First-principles data

compound & symmetry & case & method & result \\
\hline
triclinic Hg₆S₂TeSe₃ & P1, No. 1 & - & Stillinger-Weber (force field) & transverse speed of sound in a polycrystal 1.549 km/s; elastic Debye temperature 170.7 K \\
orthorhombic TiAuZnSn & Pmmm, No. 47 & - & PET-OMAD-S (machine-learned potential) & formation energy -0.3 eV/atom \\
orthorhombic CuC₄N₃ & Ima2, No. 46 & on the lattice of AgC4N3 & rVV10 & calculated band gap 2.8 eV \\
YGaAl3N5 & Imm2 & +1.5% biaxial strain in the (100) plane, other dimensions held & DFT (r2SCAN) & calculated band gap 2.4 eV \\